HSE run on In₃N₂Sb (space group P31m, No. 157), uniaxial [0001] strain of +2% finished: density of states within about 0.4 eV of the Fermi level = 0.161 states/eV per atom
rMS-RPBEl run on CrAu₃ (space group P6₃/mmc, No. 194), ↑↑ spin arrangement finished: density of states within about 0.4 eV of the Fermi level = 0.525 states/eV per atom, spin polarisation near the Fermi level = 29.94 %, largest spin moment on one atom = 3.838 μB
GGA-PBEsol run on La2Al4Si4ON (space group P4/mmm) finished: density of states within about 0.4 eV of the Fermi level = 0.463 states/eV per atom
GGA-PBEsol run on VAu₂ (space group Cmcm, No. 63), uniaxial [100] strain of -4.5% finished: density of states within about 0.4 eV of the Fermi level = 0.916 states/eV per atom, largest spin moment on one atom = 1.792 μB, energy relative to the unstrained cell = 22.15 meV/atom, uniaxial stress, positive in tension = -11.74 GPa
N12 run on FeCoRuGe (space group P3m1, No. 156), P3m1 configuration, 67% heteroatomic pairs finished: density of states within about 0.4 eV of the Fermi level = 1.001 states/eV per atom, spin polarisation near the Fermi level = -47.72 %, largest spin moment on one atom = 2.740 μB
DFT-LDA run on ordered Cu₅Al₀.₅In₀.₅ (space group P6̄2m, No. 189), +2% (0001) biaxial strain finished: density of states within about 0.4 eV of the Fermi level = 0.297 states/eV per atom
r²SCAN run on Y6AlN7 (space group I4/mmm), on the lattice of Sc6AlN7 finished: density of states within about 0.4 eV of the Fermi level = 0.089 states/eV per atom
WC run on CoNiSi₄ (space group Pmmn, No. 59), +1.5% (100) biaxial strain finished: density of states within about 0.4 eV of the Fermi level = 0.212 states/eV per atom, energy relative to the unstrained cell = 5.579 meV/atom, mean in-plane stress, positive in tension = 4.566 GPa
GGA-PBEsol run on TaMn2B (space group Cmcm) finished: density of states within about 0.4 eV of the Fermi level = 0.794 states/eV per atom, shear modulus (Hill average) = 185.3 GPa, Young's modulus (Hill average) = 461.3 GPa, highest zone-centre vibration of the computed cell = 660.7 cm⁻¹, Poisson's ratio (Hill average) = 0.244, longitudinal speed of sound in a polycrystal = 6.852 km/s
AM05 run on Ta2MoWCo8 (space group P-4m2) finished: density of states within about 0.4 eV of the Fermi level = 1.619 states/eV per atom
r2SCAN+SOC run on Ru₄FeAl₃ (space group P4/mmm, No. 123) finished: density of states within about 0.4 eV of the Fermi level = 0.609 states/eV per atom, largest spin moment on one atom = 2.765 μB, largest orbital moment on one atom, in size = 0.054 μB
WC run on VMoSi (space group Pnma) finished: density of states within about 0.4 eV of the Fermi level = 0.822 states/eV per atom